1. monoclinic HfSnGeSi3N8 in Pm, monoclinic: HSE06@PBE calculated band gap Eg 3.2 eV
2. orthorhombic Ta3Mo2 in Fmmm, orthorhombic, (010) slab, film thickness 6.9 Å: GGA-PBEsol γ_surf 2.8 J/m²
3. MgCu2-type ScNi2, Cu-for-Ni substitution (Cu_{Ni}), 1 out of 16: PET-OMat-S (machine-learned potential) ΔE_sub 0.4 eV
4. MgO, (110) slab, film thickness 9.0 Å: PBEsol+D3(BJ) (remark: doubtful: it includes the strain energy of another functional's geometry) γ_surf 2.8 J/m² [measured: MgO (Fm-3m): surface energy 1.2 J/m² (298 K)]
5. trigonal TiCuAl in P3m1, trigonal, (11-20) slab, film thickness 5.6 Å: GGA-PBE work function φ 3.7 eV
6. B20 RhSn, (001) slab, film thickness 10.3 Å: GGA-PBEsol DOS near EF (about ±0.2 eV) 0.523 states/eV per atom
7. alpha-ThSi2-type LaSi2, (100) slab, film thickness 6.4 Å: GGA-PBEsol γ_surf 1.2 J/m²
8. FeB2 in Pnma, (100) surface, 11.9 Å film: GGA-PBEsol work function φ 5.3 eV
9. trigonal WMoSe2Te2 in P3m1, trigonal, P-for-Se substitution (P_{Se}) (next to 3 W), with 12.5% phosphorus: HSE06 calculated energy separation between the highest filled and lowest empty states 0.000 eV
10. alpha-Ga2O3 in R-3c, rhombohedral, (0001) slab, film thickness 9.0 Å: GGA-PBE (remark: doubtful: it includes the strain energy of another functional's geometry) γ_surf 1.0 J/m²
11. BaZrPCl, two-dimensional crystal: GGA-PBE (remark: doubtful) ionization potential (IP) 3.8 eV
12. GeIn2Te4, two-dimensional crystal: r²SCAN DOS near EF (about ±0.4 eV) 0.238 states/eV per atom